First-principles data

| Formula | Symmetry | System | Method | Remark | Isotropic component of the germanium-73 hyperfine tensor [MHz] | ⁷³Ge anisotropic hf coupling A_aniso (A∥ = A_iso + 2A_aniso) [MHz] |
|---|---|---|---|---|---|---|
| diamond-cubic Ge | Fd-3m, cubic | mercury substitutional, at the measured lattice, charge 0, spin 1, about C3v symmetry, nucleus: Ge with 4 Ge at 2.45 Å, 6.19 Å from the atom with the most spin, mean of 6 alike | DD-PBE0 on HSE06 geometries | the ground state is unsure; probably depends on the cell's size; sensitive to the k-mesh; the isotropic part lacks core polarization | -1.59 | -0.96 |
| rutile GeO2 | - | substitutional zinc impurity at the germanium site, charge 0, spin 1, about Cs symmetry, nucleus: Ge with 6 O at 1.82 to 1.95 Å, 1.95 Å from the atom with the most spin | HSE | the isotropic part lacks core polarization | 6.66 | -0.15 |
| zinc-blende SiGe | F-43m | Sn on Ge's site next to a vacancy of Si, an ordered alloy, charge +1, spin 1/2, about Cs symmetry, nucleus: Ge with 3 Si at 2.40 to 2.44 Å, 3.86 Å from the atom with the most spin, mean of 2 alike | PBEsol on HSE06 geometries | sensitive to the k-mesh; rough, as it's sensitive to the k-mesh; the isotropic part lacks core polarization | -16.0 | -2.36 |